Calculated properties

WC run on Ba2TeSe2S (P1) (remark: doubtful: it includes the strain energy of another functional's geometry) finished: energy of mixing from Ba2Se3S and Ba2Te3S in the P1 structure = -0.805 meV/atom